{"formula": "rhombohedral FeZrF6", "sg": "#148", "xc": "r2SCAN", "mean atomic volume [Å³/atom]": 15.4}
{"formula": "monoclinic KMn2F7", "sg": "#15", "xc": "r²SCAN+U", "mean atomic volume [Å³/atom]": 15.1}